DFT results

MoO2Br2 + Si2H6 → MoH(O)2Br + SiH3SiH2Br ligand-exchange transition state in the gas phase, along the singlet reaction coordinate
functional: ωB97X-D3(BJ)
Si-Br distance (forming bond): 2.52 Å
Si-Br Mayer bond order (forming bond): 0.58

gaseous SiBr3, name: tribromosilyl radical
functional: ωB97X-D3(BJ)
Si-Br distance (center to ligand): 2.202 Å
smallest Br-Si-Br angle: 109 degrees
largest Br-Si-Br angle: 110 degrees

first transition state in the aqueous cleavage of the Si-Br bond of Si(SiH3)3-Br (a cluster model of silicon after a halogen's etch) by H3PO4, 3 further explicit waters, etchant at 1 mol/L, associative path; at this point: Si-O forms
functional: B3LYP-D4/C-PCM
Si-Br distance (bond to the leaving group): 2.479 Å
magnitude of the imaginary frequency: 58 cm-1
Si-O distance (forming bond): 2.216 Å
angle between the forming bond and the bond to the leaving group: 176 degrees

vapor-phase conversion of SiBr4 and SiCl3 into SiBr3 and SiBrCl3 by an abstraction mechanism
functional: ωB97X-D3(BJ)
Si-Br distance (reacting bond in the first reactant): 2.18 Å
Si-Br Mayer bond order (reacting bond in the first reactant): 1.26
Hirshfeld charge on the Si in the first reactant: 0.25 e

gaseous SiBr2I, name: dibromoiodosilyl radical
functional: ωB97X-D3(BJ)
Si-Br distance (center to ligand): 2.205 Å
Si-I distance: 2.410 Å
Br-Si-Br angle: 109 degrees
Br-Si-I angle: 110 degrees

gaseous SiBr(NMe2)3, name: bromotris(dimethylamino)silane
functional: ωB97X-D3(BJ)
Si-Br distance: 2.266 Å
Si-N distance (center to ligand): 1.701 Å
smallest Br-Si-N angle: 106 degrees
largest Br-Si-N angle: 107 degrees
smallest N-Si-N angle: 110 degrees
largest N-Si-N angle: 113 degrees

the transition state of the gas-phase ligand exchange ScBr3 + SiH2Cl2 → ScBr2Cl + SiH2BrCl, singlet path
functional: ωB97X-D3(BJ)
Si-Br distance (forming bond): 2.60 Å
Si-Br Mayer bond order (forming bond): 0.56

second transition state in the aqueous cleavage of the Si-Br bond of SiH2(SiH3)-Br (a cluster model of silicon after a halogen's etch) by HF2⁻, 3 further explicit waters, etchant at 1 mol/L, associative path; at this point: Si-O forms and Si-Br breaks
functional: B3LYP-D4/C-PCM
Si-Br distance (bond to the leaving group): 4.103 Å
magnitude of the imaginary frequency: 70 cm-1
Si-O distance (forming bond): 3.275 Å
angle between the forming bond and the bond to the leaving group: 52 degrees

bimolecular gas-phase insertion step SiH2 + SiBr4 → SiH2BrSiBr3
functional: ωB97X-D3(BJ)
Si-Br distance (reacting bond in the first reactant): 2.18 Å
Si-Br Mayer bond order (reacting bond in the first reactant): 1.26
Hirshfeld charge on the Si in the first reactant: 0.25 e

second transition state in the aqueous cleavage of the Si-Br bond of SiH2(SiH3)-Br (a cluster model of silicon after a halogen's etch) by acid hydrolysis with H3O⁺, 3 further explicit waters, etchant at 1 mol/L, associative path; at this point: Si-Br breaks and H transfer
functional: B3LYP-D4/C-PCM
Si-Br distance (bond to the leaving group): 3.037 Å
magnitude of the imaginary frequency: 471 cm-1

gas-phase ligand-exchange reaction SiBr4 + Al(CH3)2Cl → SiBr3Cl + Al(CH3)2Br
functional: ωB97X-D3(BJ)
Si-Br distance (reacting bond in the first reactant): 2.18 Å
Si-Br Mayer bond order (reacting bond in the first reactant): 1.26
Hirshfeld charge on the Si in the first reactant: 0.25 e
Al-Cl distance (reacting bond in the second reactant): 2.11 Å
Al-Cl Mayer bond order (reacting bond in the second reactant): 1.14
Hirshfeld charge on the Al in the second reactant: 0.58 e

gaseous SiBr, name: bromosilylidyne radical
functional: ωB97X-D3(BJ)
Si-Br distance: 2.221 Å

gaseous SiH2Br2
functional: PBE0-D3(BJ)
Si-Br distance: 2.21 Å
Si-H distance: 1.48 Å

gaseous SiBrI3, name: bromotriiodosilane
functional: ωB97X-D3(BJ)
Si-Br distance: 2.192 Å
Si-I distance (center to ligand): 2.395 Å
Br-Si-I angle: 109 degrees
I-Si-I angle: 110 degrees

intermediate in the aqueous cleavage of the Si-Br bond of Si(SiH3)3-Br (a cluster model of silicon after a halogen's etch) by HF2⁻, 3 further explicit waters, etchant at 1 mol/L, associative path; at this point: adduct
functional: B3LYP-D4/C-PCM
Si-Br distance (bond to the leaving group): 2.877 Å
Si-F distance (new bond): 1.745 Å
angle between the new bond and the bond to the leaving group: 180 degrees

SiBr4 + Si2H6 → SiHBr3 + SiH3SiH2Br ligand-exchange transition state in the gas phase, along the singlet reaction coordinate
functional: ωB97X-D3(BJ)
Si-Br distance (forming bond): 2.55 Å
Si-Br Mayer bond order (forming bond): 0.56